DFT results

## hydroxyl-terminated alpha-Al$_2$O$_3$(1$\bar{1}$02) with 4.1 terminal and 4.1 bridging OH groups per square nanometer, surface Al atom (bonded to 5 O, and to C of the adsorbate; 1.6 Å below the adsorbate-free surface's top heavy atom) beside reacted AlMe3 (split into C2H6Al (on Al and O) and CH3 (on Al)), adsorbed at an areal density of 0.82/nm²
r2SCAN ΔSCF on r2SCAN+rVV10 geometries results
remark: its lab check passed, but had no case like this; other products may be lower
core-level Al 2p3/2 binding-energy shift (relative to the substrate's own line): 0.32 eV
initial-state part of the Al 2p3/2 shift (relative to the substrate's own line): 0.30 eV
final-state (screening) part of the Al 2p3/2 shift (relative to the substrate's own line): 0.02 eV